With r2SCAN, we obtain for LiScTe2 (Pnnm, #58) a calculated bandgap energy of 0.77 eV.
Calculations on Ni2PtZr2 (P4/mbm, #127) with HSE06 yield a calculated bandgap energy of 0.00 eV.